Compound	Symmetry	Case	Method	V/N [Å^3/atom]
wurtzite-derived Zn2PN3	-	biaxially strained by -1% in the (001) plane	PET-OMAD-S (machine-learned potential)	10
Ta2WVS8	Imm2	pressure: 1 GPa	rev-vdW-DF2	18
sodium aluminate	P63/mmc	-	MS-PBEl	11
Mo8Cr	I4/mmm	biaxially strained by -2% in the (001) plane	r2SCAN meta-GGA	15